La5Ni6In11 [Cmmm] by r2SCAN → cell volume per atom 22.0 Å³/atom